Computed values

Calculations on chalcopyrite CdSnSb2 (biaxial ε∥ = +1.5%, (001) plane) with r2SCAN yield a lattice strain perpendicular to the (001) planes of -1.686 %.
Calculations on Si1 Sn7 (P-43m, no. 215) with PBE yield a lattice parameter a of 6.510 Å, a density of 5.170 g/cm^3 and an average nearest-neighbor distance of 2.756 Å.